Simulation summary

HSE06 gives antimony substituting for silicon (SbSi) in zinc-blende SiGe (ordered alloy, ground-state structure in each charge state) (remark: not checked against measurements) a principal value of the isotropic elastic dipole tensor, P, for q = +1 and EF = E_VBM (positive = expansive) of 7.2 eV.